Calculated properties

OFR2 predicts that tetragonal Ca<sub>2</sub>GaSn (#123) has a N(E) within ~0.2 eV of E<sub>F</sub> of 0.391 states/eV per atom and a Fermi-surface average of v<sub>F</sub> of 8.039 10⁵ m/s. r²SCAN predicts that tetragonal TiPt<sub>2</sub>Ag (#139) has a N(E) within ~0.2 eV of E<sub>F</sub> of 0.431 states/eV per atom, a Fermi-surface average of v<sub>F</sub> of 4.924 10⁵ m/s, an unscreened plasma energy averaged over polarisation directions of 4.561 eV, a bare in-plane plasma frequency ω<sub>p</sub>,ab of 3.953 eV, a Drude plasma energy ħω_p along the c axis of 5.583 eV and a ρ × λ (directional average) of 13.28 10⁻¹⁶ Ω m². r²SCAN+rVV10 predicts that hexagonal AuZn<sub>2</sub>Al<sub>6</sub> (#189) has a N(E) within ~0.2 eV of E<sub>F</sub> of 0.247 states/eV per atom. BEEF-vdW predicts that tetragonal V<sub>2</sub>MoSi (#131) has a N(E) within ~0.2 eV of E<sub>F</sub> of 0.714 states/eV per atom.